Computed values

Compound & Symmetry & System & Functional & Remark & Orbital contribution to the transverse MR ratio (3-axis avg., B·λ = 100 T·nm) [%] & Orbital contribution to the transverse MR ratio (3-axis avg., B·λ = 1000 T·nm) [%] & Orbital magnetoresistance with field parallel to current (average of three axes, B times mean free path = 100 T nm) [%] & Orbital magnetoresistance with field parallel to current (average of three axes, B times mean free path = 1000 T nm) [%] \\
\hline
LaIr$_{3}$ & R$\bar{3}$m & r²SCAN geometry & r2SCAN with spin–orbit coupling + Boltzmann transport with a constant mean free path & not checked against measurements & 2.3 & 66 & 0.94 & 20 \\
NbSn$_{2}$ & Fddd & r²SCAN geometry, a < b < c setting & r2SCAN with spin–orbit coupling + Boltzmann transport with a constant mean free path & not checked against measurements & 3.9 & 91 & 1.5 & 25 \\
LaPt$_{2}$Si$_{2}$ & P4/nmm & r²SCAN geometry & HSE06 + Boltzmann transport with a constant mean free path & not checked against measurements & 2.2 & 57 & 0.96 & 17 \\
LiC6 & P6/mmm & r2SCAN structure & HSE06 + Boltzmann transport with a constant mean free path & not checked against measurements & 0.50 & 15 & 0.12 & 4.9 \\
CaF2-type CoSi$_{2}$ & - & r²SCAN geometry & PBEsol + Boltzmann transport with a constant mean free path & not checked against measurements & 0.21 & 7.7 & 0.16 & 6.1 \\
LaB2C2 & P4/mbm & r2SCAN structure & r2SCAN with spin–orbit coupling + Boltzmann transport with a constant mean free path & not checked against measurements & 1.7 & 30 & 0.098 & 3.2 \\
Pd$_{5}$AgP & P4/mmm & r²SCAN geometry & PBEsol + Boltzmann transport with a constant mean free path & not checked against measurements & 1.6 & 57 & 0.52 & 11 \\
Sc$_{2}$Os$_{5}$B$_{4}$ & Pbam & r²SCAN meta-GGA geometry, axes labelled b, a, c from longest to shortest & LAK + Boltzmann transport with a constant mean free path & not checked against measurements & 1.1 & 53 & 0.32 & 11 \\